Simulation summary

hydroxylated monoclinic ZrO2(-111), with 4.5 bridging OH per nm², F atom (bonded to N; one of 3 alike) of intact adsorbed NF3, coverage 0.75 per nm² by r²SCAN ΔSCF on r²SCAN+rVV10 geometries (remark: not checked against measurements; at best metastable, as a reacted form is lower) → initial-state term of ΔE_B(F 1s) relative to F attached to N in NF3 gas 0.42 eV
hydroxylated anatase TiO2(001), with 4.7 terminal OH per nm², F atom (bonded to Xe, and to Ti of the surface) of intact adsorbed XeF2, coverage 0.78 per nm² by r²SCAN ΔSCF on r²SCAN+rVV10 geometries (remark: not checked against measurements; the real surface's full reconstruction is left out; at best metastable, as a reacted form is lower) → initial-state term of ΔE_B(F 1s) relative to F attached to Xe in XeF2 gas 1.05 eV